| crystal | space group | theory | remark | bulk modulus [GPa] | measured |
|---|---|---|---|---|---|
| Zn3BeSeTe3 | Amm2, no. 38 | MACE-MPA-0 (machine-learned potential) | - | 53 | - |
| BeCd6S7 | R3m, no. 160 | PET-MAD-S 1.6 (machine-learned potential) | - | 62 | - |
| PbAuSc | F-43m, no. 216 | PET-MAD-S 1.6 (machine-learned potential) | - | 82 | - |
| Cu4AgTa | F-43m, no. 216 | PBEsol | - | 186 | - |
| CoMn3 | Pm-3m, no. 221 | LDA | doubtful | 333 | - |
| Ag2CaSe4 | I41/a, no. 88 | PBEsol | - | 43 | - |
| MgAs2S6 | C2/m, no. 12 | PBEsol | - | 31 | - |
| ZrNb4VN6 | R3 | PET-OMat-S (machine-learned potential) | - | 297 | - |
| CdHg2ZnTe3S | Pm | Stillinger-Weber (force field) | - | 50 | - |
| CsKHgO2 | I4mm | PBEsol | - | 27 | - |
| ZrCd2O4 | Pbam, no. 55 | SevenNet-l3i5 (machine-learned potential) | - | 100 | - |
| In4PAs2Sb | P-4m2, no. 115 | HSE06 | - | 56 | - |
| PbSi5 | Imm2 | PBEsol | - | 76 | - |
| InBa3N3 | P63/m, no. 176 | PBEsol | - | 55 | - |
| Br2ICl | C2/m | rVV10 | - | 15 | - |
| Ga2HfSc3C2 | P3m1, no. 156 | PBEsol | - | 106 | - |
| HfIr2Cu | P4/mmm | MACE-MPA-0 (machine-learned potential) | - | 250 | - |
| CsClF2 | C2/m, no. 12 | r2SCAN | - | 10 | - |
| Ag3SO4F | P-43m, no. 215 | PBEsol | - | 74 | - |
| InV4SiC2 | P-6m2, no. 187 | MACE-MPA-0 (machine-learned potential) | - | 166 | - |
| NaHgBiS4 | I-4 | PBEsol | - | 13 | - |
| TiSi2C3 | P3m1 | r2SCAN | - | 202 | - |
| Cd2AuAgCs2Se4 | C2/m, no. 12 | SevenNet-0 (machine-learned potential) | - | 12 | - |
| Sc3Sb2 | R-3m, no. 166 | PBEsol | - | 59 | - |
| WC-type molybdenum mononitride | - | r2SCAN | - | 370 | MoN (δ, hexagonal): bulk modulus 345 GPa |
| NbTiGe4 | F222, no. 22 | HSE06 | - | 143 | - |
| Al2PtCa | R3m, no. 160 | PET-OMat-S (machine-learned potential) | - | 65 | - |
| B2SiGe3P2 | C2, no. 5 | MACE-MPA-0 (machine-learned potential) | - | 114 | - |
| La2N | P-3m1, no. 164 | SevenNet-l3i5 (machine-learned potential) | doubtful: it relaxed to a cell whose proportions differ from the given one's by over 8% | 46 | - |
| TiCu2Se3 | C2/m, no. 12 | PBEsol | - | 59 | - |
| TaAl | P-6m2 | PBEsol | - | 164 | - |
| CuAuLi2Te2 | P-6m2, no. 187 | PBEsol | - | 43 | - |